formula  case  theory  remark  result
gaseous IrCl3(NH2)  name: amidotrichloroiridium  CCSD(T)//ωB97X-D3(BJ)  not checked against measurements; a ground state's spin is unsure  adiabatic electron affinity (AEA) 3.81 eV; first VDE of the corresponding monoanion 4.08 eV
gaseous Si(CH2Ph)Cl2  name: (benzyl)dichlorosilicon  ωB97M-V//ωB97X-D3(BJ)  not checked against measurements  adiabatic electron affinity (AEA) 2.52 eV
gaseous Zr(iPr)(OMe)3  name: isopropyltrimethoxozirconium  PBE0-D3(BJ)//ωB97X-D3(BJ)  not checked against measurements; the ion is at best metastable  adiabatic electron affinity (AEA) -0.38 eV; first VDE of the corresponding monoanion 0.69 eV
gaseous SiCpH3  name: (cyclopentadienyl)silane  r2SCAN-D4//ωB97X-D3(BJ)  not checked against measurements; the ion is at best metastable  adiabatic electron affinity (AEA) -0.34 eV; first VDE of the corresponding monoanion 1.55 eV
gaseous Fe(SiH3)(CO)  name: carbonyl(silyl)iron  ωB97M-V//ωB97X-D3(BJ)  not checked against measurements; spin-contaminated  adiabatic electron affinity (AEA) 1.17 eV
gaseous TiF2(NMe2)  name: (dimethylamido)difluorotitanium  ωB97M-V//ωB97X-D3(BJ)  not checked against measurements; a ground state's spin is unsure  adiabatic electron affinity (AEA) 0.51 eV; first VDE of the corresponding monoanion 1.20 eV
gaseous CH3CF2  name: 1,1-difluoroethyl radical  r2SCAN-D4//ωB97X-D3(BJ)  this method's mean absolute error is over its lab check's limit  adiabatic electron affinity (AEA) 0.48 eV
gaseous Ir(PH3)  name: (phosphine)iridium  r2SCAN-D4//ωB97X-D3(BJ)  not checked against measurements; a ground state's spin is unsure  adiabatic electron affinity (AEA) 0.79 eV; first VDE of the corresponding monoanion 0.85 eV
gaseous FeCp  name: (cyclopentadienyl)iron  B2GP-PLYP-D3(BJ)//ωB97X-D3(BJ)  not checked against measurements; a ground state's spin is unsure  adiabatic electron affinity (AEA) 0.65 eV
gaseous AlCl3(NHMe2)  name: trichloro(dimethylamine)aluminium  r2SCAN-D4//ωB97X-D3(BJ)  not checked against measurements; the ion is at best metastable; a dipole-bound anion wouldn't show in this basis  adiabatic electron affinity (AEA) -0.19 eV
gaseous SeOBr  name: bromooxoselenium  ωB97M-V//ωB97X-D3(BJ)  not checked against measurements; a ground state's spin is unsure  adiabatic electron affinity (AEA) 2.26 eV
gaseous SiH3(OAc)  name: (acetato)silane  CCSD(T)//ωB97X-D3(BJ)  not checked against measurements; the ion is at best metastable  adiabatic electron affinity (AEA) -0.55 eV; first VDE of the corresponding monoanion 1.34 eV